am-SiO2 with a surface concentration of 4.1 Si-CH3 moieties per nm², N atom (in F2N; bonded to 2 F, and to C of the surface) of reacted NF3 (split into CH3F2N (with CH3 from the slab, with no bond to the surface) and F (on Si)), adsorbed at an areal density of 0.69/nm² by HSE06 ΔSCF on r2SCAN+rVV10 geometries (remark: its lab check passed, but had no case like this; one small patch, and a learned potential made the glass; other products may be lower) -> core-level N 1s binding energy (from the vacuum level of the adsorbate-free surface, calibrated to one measured line) 410.06 eV